{"compound": "tetragonal barium lanthanum telluride BaLaTe2", "space_group": "P4/mmm", "system": "neutral barium-on-lanthanum antisite defect, 32 atoms per supercell", "method": "r2SCAN+D4", "density of states within about 0.4 eV of the Fermi energy [states/eV per atom]": 0.514}
{"compound": "monoclinic Nb-Co-Al compound Nb2Co2Al", "space_group": "C2/m", "method": "PBEsol", "density of states within about 0.4 eV of the Fermi energy [states/eV per atom]": 1.009}